* Zr4N5, (100) film, about 11 Å thick, with C for the outermost N: LDA density of states within about 0.2 eV of the Fermi energy 0.145 states/eV per atom
* Ta4WRu(110) in P4/mmm, 4.5 Å film: HSE06 density of states within about 0.2 eV of the Fermi energy 0.848 states/eV per atom
* CaCu4Zn4 in I4/m: PBEsol density of states within about 0.2 eV of the Fermi energy 0.370 states/eV per atom
* La3Zn2(110) in I4/mmm, 7.9 Å film: LDA (remark: doubtful) density of states within about 0.2 eV of the Fermi energy 0.910 states/eV per atom
* TaNb2 in I4/mmm: HSE06 density of states within about 0.2 eV of the Fermi energy 1.205 states/eV per atom, average Fermi velocity 5.462 10⁵ m/s
* Ba2CuO3(100) in Immm, 7.5 Å film: HSE06 density of states within about 0.2 eV of the Fermi energy 0.216 states/eV per atom
* VMoMnFeAl(11-20) in R3m, 8.1 Å film: HISS density of states within about 0.2 eV of the Fermi energy 0.464 states/eV per atom
* HfZrAg(100) in P4/nmm, 7.7 Å film: r2SCAN density of states within about 0.2 eV of the Fermi energy 0.805 states/eV per atom
* LaYIrGa(010) in Amm2, 8.3 Å film: BLYP density of states within about 0.2 eV of the Fermi energy 0.853 states/eV per atom
* Pt3Ga, thin film exposing the (101) face, about 9 Å thick, with Ni for the outermost Pt: PBEsol density of states within about 0.2 eV of the Fermi energy 0.941 states/eV per atom, spin polarization ratio near the Fermi energy -20.50 %, highest spin moment of any atom 0.455 Bohr magnetons
* Ti2V3C4 in C2/m, (001) surface, 12.7 Å film: PBEsol density of states within about 0.2 eV of the Fermi energy 0.602 states/eV per atom
* CrCoPt2(100) in I4/mmm, 5.6 Å film: optPBE-vdW (remark: not the ground state) density of states within about 0.2 eV of the Fermi energy 1.511 states/eV per atom, spin polarization ratio near the Fermi energy 12.98 %, highest spin moment of any atom 3.098 Bohr magnetons
* ZrPd2Al5, thin film exposing the (100) face, about 10 Å thick (on the ordered crystal's own axes), with Ga for the outermost Al: r2SCAN density of states within about 0.2 eV of the Fermi energy 0.366 states/eV per atom
* Sc3S2(0001) in R-3c, 8.8 Å film: LDA density of states within about 0.2 eV of the Fermi energy 1.221 states/eV per atom
* LaPdZnGe2(100) in I-4m2, 4.2 Å film: r2SCAN density of states within about 0.2 eV of the Fermi energy 0.322 states/eV per atom
* Pd5Sn(10-10) in R32, 5.5 Å film: r2SCAN density of states within about 0.2 eV of the Fermi energy 1.056 states/eV per atom
* Ba2CoN2 in C2/m: HSE06 density of states within about 0.2 eV of the Fermi energy 0.171 states/eV per atom, spin polarization ratio near the Fermi energy -84.89 %, highest spin moment of any atom 1.707 Bohr magnetons
* Sc2Pt4AlGe in Amm2, (010) surface, 5.3 Å film: r2SCAN density of states within about 0.2 eV of the Fermi energy 0.507 states/eV per atom
* Ba2Au2Sn(100) in Immm, 9.5 Å film: vdW-DF3-opt2 (remark: doubtful) density of states within about 0.2 eV of the Fermi energy 0.561 states/eV per atom
* PdNi2Sn4 in R-3m: PBEsol density of states within about 0.2 eV of the Fermi energy 0.347 states/eV per atom, modulus of rigidity (Hill average) 49.19 GPa, Young's modulus (Voigt–Reuss–Hill average) 128.9 GPa, C11 167.6 GPa, C12 94.40 GPa, C13 75.43 GPa
* CaAuAgIn(110) in F-43m, 9.8 Å film: r2SCAN (remark: doubtful) density of states within about 0.2 eV of the Fermi energy 0.490 states/eV per atom
* Ta3Nb8 in C2/m, (001) surface, 6.2 Å film: r2SCAN+SOC density of states within about 0.2 eV of the Fermi energy 1.045 states/eV per atom
* Pd2Si in Fm-3m, (311) surface, 11.9 Å film: LDA density of states within about 0.2 eV of the Fermi energy 0.404 states/eV per atom
* alpha-tungsten diphosphide(110), 8.7 Å film: optB88-vdW density of states within about 0.2 eV of the Fermi energy 0.487 states/eV per atom
* CaTaGe(101) in P4/nmm, 14.3 Å film: r2SCAN+SOC density of states within about 0.2 eV of the Fermi energy 0.508 states/eV per atom
* HfAg, thin film exposing the (001) face, about 13 Å thick, with Zr for the outermost Hf: HSE06 density of states within about 0.2 eV of the Fermi energy 0.803 states/eV per atom
* TiMoC, thin film exposing the (11-20) face, about 8 Å thick: PBEsol density of states within about 0.2 eV of the Fermi energy 0.853 states/eV per atom
* RuIr3 in Pm-3m: TM density of states within about 0.2 eV of the Fermi energy 0.945 states/eV per atom, average Fermi velocity 6.565 10⁵ m/s
* NbPtGe(010) in P21/m, 7.8 Å film: r2SCAN+SOC density of states within about 0.2 eV of the Fermi energy 0.529 states/eV per atom
* K2IrCl2Br4 in C2/m: PBEsol density of states within about 0.2 eV of the Fermi energy 0.736 states/eV per atom, spin polarization ratio near the Fermi energy -43.91 %, highest spin moment of any atom 0.469 Bohr magnetons
* Y3Ag2Al in P-3m1: r2SCAN+SOC density of states within about 0.2 eV of the Fermi energy 0.673 states/eV per atom
* V4AuAsN2 in P-6m2: WC density of states within about 0.2 eV of the Fermi energy 0.774 states/eV per atom